DFT results

P substituting for Cu at the Σ5 (210)[001] symmetric tilt grain boundary in fcc Cu, one P atom per 0.14 nm² of boundary, pulled along its normal at 0 K with the lateral lattice held, 30-site bicrystal 3.6 Å across at its narrowest with boundaries 12 Å apart, strain counted from the clean bicrystal's length, tension positive by DFT (PBEsol) (remark: not fully relaxed) => normal stress at 21% elongation 7.1 GPa